When thermal ALD of Rh on the Rh(111) surface from alternating pulses of [RhCl(CO)2]2 and Zn(C2H5)2 (doses: 10 Pa for 2 s then 100 Pa for 10 s, with 5 s purges) is calculated with a mean-field microkinetic model on RPBE//rev-vdW-DF2 (worse than guessing on published processes) (remark: this model missed its lab check; the model has no sink for the precursor's carbon, so any that stays limits growth; saturation is unsure, as dense layers rebuild the surface; unlimited, CVD-like growth from an endless supply of gas, with solid C favoured), the net areal density of Rh atoms added per cycle at 300 °C is 340 atoms/nm² and the net areal density of Rh atoms added per cycle at 400 °C is 1200 atoms/nm².